Calculated properties

compound & case & functional & remark & ΔG$_r$ (T = 25 °C, p$_i$ = 1 bar for every gas) [eV] & ΔG$_r$ (T = 400 °C, p$_i$ = 1 bar for every gas) [eV] & ΔG$_r$ (T = 900 °C, p$_i$ = 1 bar for every gas) [eV] \\
\hline
amorphous SiCN:H with a hydrogen content of 39 at.% (simulation cell Si$_{36}$N$_{22}$C$_{28}$H$_{54}$) & reaction Si-N + HF → Si-F + H-N of one molecule with one Si-N bond, for cleavage of one 1.79 Å bond chosen for its low final-state energy, with attack on Si bound to 4 N and the leaving N bridging 3 Si at 112° and 127° to the cleaved bond & r2SCAN+rVV10 & this method missed its lab check on reaction energies; the glass is a bond-switching model; the molecule splits at another bond first & -1.71 & -1.13 & -0.39 \\